Computed values

crystal, symmetry, system, theory, electron affinity (EA) [eV]
Mg2Te3O8, C2/c, "(100) surface, ending in half a plane of O over half a plane of Te, half a plane of O and O, from the bulk band edges", DFT-HSE06, 1.85
SrSc2O4, Pnma, "(001) surface, ending in O over SrO, from the bulk band edges", DFT-r2SCAN, 1.64
IrGa3, P42/mnm, "(001) surface, ending in Ga over half a plane of Ga and IrGa, from the bulk band edges", DFT-r2SCAN, 4.09
hexagonal WSi2, -, "(0001) face, top layer WSi2, then WSi2, from the bulk band edges", DFT-HSE06, 3.42
SrSe2O5, P-1, "(100) face, top layer O, then O and 2 Se, from the bulk band edges", DFT-HSE06, 2.73
CdAs2, I4122, "(110) surface, ending in half a plane of Cd over 2 As, from the bulk band edges", r²SCAN+rVV10, 3.73
MgFeAlO4, P4122, "(001) surface, ending in half a plane of Mg over O, from the bulk band edges", DFT-HSE06, 3.15
yttrium gallium garnet (Y3Ga5O12), -, "(110) face, top layer half a plane of Ga, then O, from the bulk band edges", DFT-r2SCAN, 2.93
Ba4Zr3TiO12, I4mm, "(110) face, top layer half a plane of O, then Ba2ZrTiO2, from the bulk band edges", DFT-r2SCAN, 2.96
CrTi2O5, P-1, "(010) face, top layer Cr2O2, then O, from the bulk band edges", DFT-HSE06, 2.78
CuSeO4, P2_1/m, "(120) face, top layer O, then O, from the bulk band edges", DFT-r2SCAN, 6.53
Cs2KCoF6, Immm, "(101) face, top layer half a plane of K, then Cs, from the bulk band edges", r²SCAN+U, 2.86
Ba4SrSn5O15, P4/mmm, "(001) face, top layer BaO, then SnO2, BaO, SnO2 and SrO, from the bulk band edges", DFT-HSE06, 2.09
SrZnCr(PO4)2, P-1, "(01-1) face, top layer 2 O, then O and Cr, from the bulk band edges", DFT-HSE06, 2.19
Pb6CdTeO10, C222_1, "(011) face, top layer 2 Pb (out of Pb2O2), then 2 O (out of Pb2O2) and PbO, from the bulk band edges", DFT-HSE06, 2.76
gamma-MnS, P63mc, "(11-20) surface, ending in MnS over MnS, from the bulk band edges", DFT-HSE06, 2.98